First-principles data

villiaumite (FNa), substitutional lithium impurity at the sodium site, 1 in 16 by HSE06@PBE => theoretical widest gap near the Fermi level 8.517 eV, theoretical gap between filled and empty levels 8.517 eV; vs experimental value: undoped FNa (Fm-3m): band gap = 11.5 eV (approximate)
Ge5Si2C (P3m1), neutral C vacancy, 32-atom cell, from the pure elements by PBEsol => formation energy -2.00 eV
Mn3O4 (I41/amd), Zn substituting for Mn (site 1 of 2), 16.7% Zn by TASK (remark: not the ground state) => net spin moment of the cell 21 μB, largest spin moment on one atom 4.434 μB
GaS, ultrathin sheet by HSE06+D3(BJ) => electron affinity 3.39 eV
SbSnTa6 (No. 200) by PBE => bulk modulus 184 GPa
Sn4S7Se (Pm), sheet, 1 layer by PBE+D3(BJ) => cleavage energy 0.33 J/m2
orthorhombic PtSi (Pnma), Ga substituting for Pt, 1 in 16 by PBEsol => density of states within about 0.4 eV of the Fermi level 0.282 states/eV per atom
AsMg2RbSe (No. 119), neutral arsenic monovacancy, under -1% of biaxial strain in the (001) plane (on the ordered crystal's own axes), 25-atom cell by PBEsol (remark: doubtful) => net spin moment of the cell 0.403 μB, largest spin moment on one atom 0.018 μB